DFT results

optB88-vdW predicts that a B-on-Si substitution in Sn2Ge5Si in P3m1 (1 in 4) has a calculated gap between filled and empty levels of 0.000 eV.